Simulation summary

chlorine on the Al sublattice at the Σ5 (310)[001] symmetric tilt grain boundary in L1₂-ordered Al3Sc (segregant areal density 0.95 nm^-2) was studied in r2SCAN (remark: not checked against measurements), where its segregation energy at the most favorable site relative to the corresponding bulk Al3Sc site, negative if segregating equals -2.08 eV.
an interstitial B atom at the Σ11 (113)[1-10] symmetric tilt boundary of fluorite-structured CoSi2 (solute coverage of one atom per 0.94 nm²) was studied in PBEsol (remark: not checked against measurements; the fracture surfaces are metastable), where its Rice-Wang change in work of separation per solute atom, solute at its most stable site on either fracture surface (negative if embrittling) equals -0.36 eV.
monoclinic (P21/c) HfO2 with Gd on 12.5% of the cation sites and compensating vacancies on 3.12% of the O sites (clamped to the polar phase's (001) plane at -2% biaxial strain, in its own lowest orientation, one quasi-random Hf28Gd4O62 cell) was studied in r2SCAN+rVV10, where its effective number of nearest neighbors of Gd equals 6.6, its mean bond length around Gd equals 2.290 angstrom, its effective number of nearest neighbors of Hf equals 6.4, its mean bond length around Hf equals 2.102 angstrom, its effective number of nearest neighbors of O equals 3.3 and its mean bond length around O equals 2.115 angstrom.
Y-doped m-HfO2 (P21/c), 6.25 cat% Y, with 1.56% compensating O vacancies (zero external stress, random alloy modelled by one Hf30Y2O63 SQS) was studied in r2SCAN+rVV10, where its effective number of nearest neighbors of Y equals 6.3, its mean bond length around Y equals 2.234 angstrom, its effective number of nearest neighbors of Hf equals 6.7, its mean bond length around Hf equals 2.125 angstrom, its effective number of nearest neighbors of O equals 3.4 and its mean bond length around O equals 2.130 angstrom.
Within r2SCAN, the point defect In_Si in beta-trisilicon tetranitride (P6_3/m) (charge state -3, In relaxed off-center, resembling an interstitial–vacancy pair) is found to have a smallest eigenvalue of the on-site force-constant matrix of In of 6.9 eV/Å², an In self-force constant in the principal direction of intermediate stiffness of 8.9 eV/Å² and a largest eigenvalue of the on-site force-constant matrix of In of 18.7 eV/Å².
the reaction SiH2OCH(CH2N(CH3)2)(CH3)* → dmap* + SiH2* on Ni/Si-terminated NiSi(010) (axes b < a < c) (dmap: 1-dimethylamino-2-propoxide) was studied in rev-vdW-DF2 (remark: not checked against measurements), where its surface reaction energy ΔE, each adsorbate in its own cell equals -0.68 eV.
Within r2SCAN-D4//ωB97X-D3(BJ), the gas-phase dissociative ionization e⁻ + Pd(CO)2 → Pd(CO)⁺ + CO + 2 e⁻ (remark: not checked against measurements) is found to have a thermochemical threshold E_th(0 K) of 10.43 eV.
Within ωB97M-V//PBE0-D3(BJ), the gas-phase reaction Al(CH3CH(CH2)CH3)2Br → Al(CH3CH(CH2)CH3)(CH3)Br + CH3CHCH2 (remark: this method missed its lab check on main-group barriers) is found to have an activation enthalpy at 298 K (one step) of 148.9 kJ/mol.
the tin–lead neutral-atom pair in isolation (lowest electronic state found, unrestricted calculation) was studied in scalar-relativistic r2SCAN, where its ⟨S²⟩ at 0.4 Å equals 2.01, its ⟨S²⟩ at 0.45 Å equals 2.01, its ⟨S²⟩ at 0.5 Å equals 1.00, its ⟨S²⟩ at 0.6 Å equals 6.01, its ⟨S²⟩ at 0.7 Å equals 2.01 and its ⟨S²⟩ at 0.8 Å equals 2.01.
Within scalar-relativistic ωB97M-V, an isolated pair of neutral Sr and Au atoms (lowest electronic state found, head-on collision, by centre-of-mass energy) (remark: not checked against measurements) is found to have a minimum approach distance at an energy of 1 eV of 2.092 angstrom, a minimum approach distance at an energy of 3 eV of 1.965 angstrom, a minimum approach distance at an energy of 10 eV of 1.737 angstrom, a minimum approach distance at an energy of 30 eV of 1.485 angstrom, a minimum approach distance at an energy of 100 eV of 1.204 angstrom and a minimum approach distance at an energy of 300 eV of 0.962 angstrom.
scandium monosilicide(111) (Cmcm) (outer planes as cut: Si/Si/Sc/Sc at depths of 0.0/1.7/1.9/2.5 Å, axes: 4.0 × 9.9 × 3.7 Å) was studied in rev-vdW-DF2 (remark: not checked against measurements), where its vacuum work function equals 5.10 eV.
ligand substitution in water (C4H4O6²⁻ + [Ru(H2O)6]³⁺ ⇌ [Ru(C4H4O6)(H2O)4]⁺ + 2 H2O) (ligand, in any protonation state: L-tartrate) was studied in PBE0-D3(BJ)/SMD//B3LYP-D4 with 12 explicit outer waters (remark: the same calculation in ωB97M-V/SMD missed its lab check; the method's mean absolute error on like measurements is 2.2 log units), where its lg K for complex formation at 25 °C equals 12.8.
Within r2SCAN+rVV10, GaEt3 adsorbed on α-cristobalite SiO2(101) with 2.4 OSiMe3 and 2.4 OH per nm² (associative (non-dissociative) adsorption at 0.61 nm⁻²) (remark: distant slab atoms move, so it may depend on the cell's size; one of several forms of this termination) is found to have an E_def(surface) of 0.09 eV, a molecular deformation energy on adsorption of 0.09 eV, an interaction energy of the deformed adsorbate and surface of -0.85 eV and a dispersion component of the adsorption energy from the nonlocal correlation functional of -0.56 eV.
wurtzite-type AlN ((0001)-oriented film, -3% biaxial strain) was studied in LDA (remark: not checked against measurements), where its low-frequency dielectric constant for E ⊥ c, clamped cell equals 7.66 and its static dielectric constant along c at fixed strain equals 9.00.
A Hf atom (bonded to 5 O at 2.02 to 2.13 Å and 1 N at 2.13 Å; bonded to the added N; 2.9 Å into the monoclinic HfO2(010) from the electrode's outer plane) at N on O's site (1.7 Å into the monoclinic HfO2(010) from the electrode's outer plane) in a stack of W(110)/m-HfO2(010)/W(110) (+5.6 O/nm²) was studied in r2SCAN ΔSCF (remark: atoms' shifts narrowly missed their lab check; one small model of the interface; without the defect, a final state screened by an electron from the metal, up to 1 eV under the poorly screened one; the frozen core made Hf's shifts 21% too large in test molecules), where its Hf 4f binding energy shift with respect to the same atom without the defect equals -0.37 eV.
An In atom (bonded to 5 O at 2.03 to 2.20 Å) (the higher in coupling of 2 such) in a-InGaZnO4 cooled at a rate of 270 × 10¹² K/s (sample 3, generated by quenching, no defect introduced) was studied in r2SCAN with semicore states (remark: such values missed their lab check, which had only other elements; a learned potential made the glass), where its ¹¹⁵In nuclear quadrupole coupling constant (C_Q) equals 237 MHz.
the gas-phase reaction Ru(hfac)2(CO)2 → Ru(hfac)(CO)2 + hfac (hfac: hexafluoroacetylacetonato) was studied in r2SCAN-D4//PBE0-D3(BJ) (remark: not checked against measurements), where its BDE_298 equals 343.7 kJ/mol.
A Ga atom (bonded to 6 O; to 5 O without the defect; 3.93 Å from the defect) at interstitial H (charge -1; as H on metal; nearest metals Zn at 1.7 Å, Zn at 1.7 Å, In at 3.0 Å, In at 3.2 Å and Ga at 3.3 Å) in amorphous oxide with a metal composition of In:Ga:Zn = 3:1:2 was studied in LAK on r2SCAN geometries (remark: such values missed their lab check; a learned potential made the glass; the structure isn't a minimum in HSE06; usually not the lowest form at this charge; includes a lasting rearrangement of the glass), where its C_Q(⁷¹Ga) equals 10.7 MHz.
the first intermediate in the aqueous cleavage of the Si-O bond of Si(OH)F2-OSiH3 (a cluster model of SiO2) by water (helped by HF) (3 further explicit waters, etchant at 1 mol/L, associative path; at this point: adduct) was studied in B3LYP-D4/C-PCM, where its distance between the central Si and the leaving O equals 1.643 angstrom.
Within r2SCAN, Sr on Hf's site in monoclinic HfO2 (P21/c) (net spin 2 μB at charge +2 and 1 μB at charge +1, in a metastable form at charge +1) (remark: one charge would lose its carrier to a band; from an extrapolated curve; such values missed their lab check) is found to have an energy released on relaxing charge state +2 from the equilibrium geometry of charge state +1 to its own of 0.76 eV and a Huang–Rhys S of the final charge state +2 after a vertical transition at the geometry of charge state +1 of 22.
Within PBEsol, wurtzite GaN doped with 20.8% B on the cation sites (zero external stress, random alloy modelled by one Ga38B10N48 SQS) (remark: not checked against measurements) is found to have a unit-cell parameter a of 3.044 angstrom and a unit-cell edge c of 5.032 angstrom.
Within DLPNO-CCSD(T)/CBS//B3LYP-D4 plus ωB97M-V/SMD solvation, the reaction HF + SiH(GeH3)2(SiH3) → SiF(GeH3)2(SiH3) + H2 in aqueous solution (1 mol dm⁻³ in pure water, undissociated forms, no explicit solvent) (remark: checked against only a few measurements; the continuum hydrates HF too weakly) is found to have a reaction free energy at 25 °C of -66.3 kJ/mol.
Within CCSD(T)//ωB97X-D3(BJ), the gas-phase dissociative ionization e⁻ + Zr(OtBu) → Zr⁺ + OtBu + 2 e⁻ (remark: not checked against measurements; an atom's spin-orbit lowering may be too small) is found to have a thermochemical threshold E_th(0 K) of 11.74 eV.
Within r2SCAN+rVV10, HfCl4 adsorbed on a full inhibitor layer of 3-hexyne (bound by hexyne + H* → C6H11*; 2.7 per nm²) on a-TiO2 (4.1 OH/nm²) (slab cell with a surface area of 1.46 nm²) (remark: one patch of a glass that a learned potential made) is found to have a closest approach of the molecule's Cl to any surface Ti atom of 2.56 angstrom, a closest approach of the molecule's Hf to any surface O atom of 2.15 angstrom, a precursor Hf height above the top non-hydrogen atom of the undisturbed layer of -2.5 angstrom and a q_Bader of the adsorbed molecule of -0.09 e.
The removal of one surface atom as AlCl3(g) on Cl-adsorbed RuAl(110) (θ = 8.0 Cl/nm², initially adsorbate-free surface) (A = 1.00 nm² per surface cell) was studied in RPBE//r2SCAN+rVV10 (remark: not checked against measurements; an upper bound; r2SCAN+rVV10's magnetism here may be an artefact), where its minimum removal energy over the sites sampled, any ligands coming from the surface equals 1.91 eV.
Within scalar-relativistic ωB97M-V, the copper–lead neutral-atom pair in isolation (lowest electronic state found, head-on collision, vs. center-of-mass energy) (remark: not checked against measurements) is found to have a minimum approach distance at an energy of 1000 eV of 0.672 angstrom and a minimum approach distance at an energy of 3000 eV of 0.4952 angstrom.
Within ωB97M-V//ωB97X-D3(BJ), gaseous MoOBr⁻ (anion of: bromooxomolybdenum) (remark: a ground state's spin is unsure) is found to have a ground-state 2S + 1 value of 3.
Within LAK on r2SCAN geometries, an O atom (bonded to 1 In, 1 Ga and 1 Zn; to 1 In, 1 Ga and 2 Zn without the defect; 2.10 Å from the defect) at an O vacancy holding one H (charge -1; as H on metal; the missing O was bonded to 1 In, 1 Ga and 2 Zn; nearest metals Zn at 1.6 Å, In at 1.6 Å, Zn at 2.1 Å, Zn at 2.4 Å and Ga at 2.9 Å) in amorphous oxide with a metal composition of In:Ga:Zn = 1:1:4 (remark: such values missed their lab check; a learned potential made the glass; it may ionize in a larger cell; metals trap two of the electrons, and in HSE06 such forms are almost never as stable as charge +1) is found to have a nuclear quadrupole coupling constant C_Q of ¹⁷O of 3.24 MHz.
W on Sn's site in α-SnO (P4/nmm) (in the growth that favours it most, with chemical potentials relative to the elements of -0.73 eV for W and 0 eV for Sn) was studied in r2SCAN+rVV10 with HSE06 band edges + a hydrogenic model with r2SCAN's band mass (remark: an unsure finite-size correction; not checked against measurements), where its E_form at the VBM (q = +1) equals 3.11 eV and its E_form at the VBM (q = 0) equals 3.37 eV.
Within r2SCAN, an SnS-type monolayer of SnTe (at +4% biaxial strain, uniform polarization reversal at fixed lattice) (remark: not checked against measurements) is found to have a polarization switching barrier of 72.31 meV per 4-atom cell.
The etch step (*Si)2(*SiH)SiH + HBr(g) → (*Si)(*SiH)SiHBr + *SiH (HBr breaking the Si-Si back bond) on Si(100)-(2×1), with one H on each dimer atom (1.18 nm² cell) was studied in r2SCAN+rVV10, where its length of the newly formed Si-Br bond in the product equals 2.25 angstrom and its length of the newly formed Si-H bond in the product equals 1.48 angstrom.
SiCl3CH3 adsorbed on Si-terminated PtSi(011) (axes b < a < c) was studied in optB88-vdW//rev-vdW-DF2 (remark: the same calculation in rev-vdW-DF2 missed its lab check on binding energies), where its harmonic free energy of adsorption at 10 Pa and 200 °C equals 0.68 eV, its harmonic free energy of adsorption at 10 Pa and 300 °C equals 0.92 eV and its harmonic free energy of adsorption at 10 Pa and 400 °C equals 1.15 eV.